r²SCAN+U run on KPbNiF6 (P312) finished: net magnetic moment μ = 0.00 μ_B/atom